r²SCAN predicts that the (210) surface of Mn-Fe-Co compound MnFe2Co (F-43m) has a work function Φ of 4.09 eV.